Simulation summary

We ran HSE06 hybrid DFT on tetragonal silicon diarsenide (SiAs₂) (P4̄2₁m) and found that its computed energy gap is 1.27 eV.
When tetragonal K₂SnTe₅ (I4/mcm) is calculated with r2SCAN meta-GGA, the computed energy gap is 0.99 eV.
When MgPb5 (P-3m1) (no spin) is calculated with r2SCAN meta-GGA, the computed energy gap is 0.00 eV.
We ran r2SCAN+rVV10 on monoclinic Eu₃Bi₂S₆ (C2/m) and found that its computed energy gap is 0.00 eV.
We ran DFT (PBE) on tetragonal PrSiB₃ (I4₁/amd) (remark: 4f levels left out) and found that its computed energy gap is 0.00 eV.
We ran HSE06 hybrid DFT on Tl3HgNbO5 (Cm) and found that its computed energy gap is 1.34 eV.
When orthorhombic Ba₅PdTlPb (Fmmm) is calculated with r2SCAN meta-GGA, the computed energy gap is 0.00 eV.
We ran r2SCAN meta-GGA on trigonal BeZrN₂ (P3m1) and found that its computed energy gap is 2.31 eV.
We ran DD-r2SCANH with spin-orbit coupling on BaY2MgO5 (Immm) and found that its computed energy gap is 5.52 eV.
We ran HSE06 hybrid DFT on NSe2Br3 (C2) and found that its computed energy gap is 1.42 eV.
When GaAlTe2 (Pmn21) is calculated with HSE06 hybrid DFT, the computed energy gap is 1.46 eV.
We ran DFT (PBE) on tetragonal DyPtCuGe₂ (P4/nmm) (remark: 4f levels left out) and found that its computed energy gap is 0.00 eV.
We ran HSE06 hybrid DFT on cubic Li₂AgSb (F4̄3m) and found that its computed energy gap is 0.84 eV.
When orthorhombic KNaO (Cmcm) is calculated with HSE06 hybrid DFT, the computed energy gap is 2.83 eV.
When monoclinic La₄InI₅ (C2/m) is calculated with HSE06 hybrid DFT, the computed energy gap is 0.00 eV.
We ran HSE06 hybrid DFT on tetragonal CsAgCdTe₂ (I4̄m2) and found that its computed energy gap is 1.86 eV.